Calculations on Ba on Hf's site next to Ta on Hf's site in monoclinic HfO2 (P21/c) (charge 0, spin 1/2, about C1 symmetry, nucleus: Hf with 7 O at 2.03 to 2.23 Å, 2.16 Å from the atom with the most spin) with r2SCAN on HSE06 geometries (remark: this charge is never the stable one) yield an integrated spin magnetization in the atom's Voronoi volume of -0.007 electrons.
With HSE06, we obtain for a nearest-neighbor B<sub>Si</sub>–Ga<sub>Si</sub> pair in 4H-SiC (4H polytype, charge -1, spin 1/2, on the hexagonal site of Si and the hexagonal site of Si, about C1 symmetry, nucleus: Si with 4 C at 1.89 to 1.90 Å, 1.89 Å from the atom with the most spin) an integrated spin magnetization in the atom's Voronoi volume of 0.007 electrons, a s-projected spin magnetization within the atom's PAW sphere of -0.003 electrons, a local p-channel spin population (PAW-sphere projection) of -0.002 electrons and an integrated d spin density inside the atomic PAW sphere of 0.009 electrons.
Calculations on Ca on Zr's site next to Cl on O's site in monoclinic ZrO2 (P21/c) (charge -2, spin 1/2, on the O site with 3 Zr at a mean 2.09 Å, about C1 symmetry, nucleus: Zr with 6 O at 2.05 to 2.29 Å and 1 Cl at 2.47 Å, with the most spin) with PBEsol on HSE06 geometries yield an integrated spin magnetization in the atom's Voronoi volume of 0.306 electrons.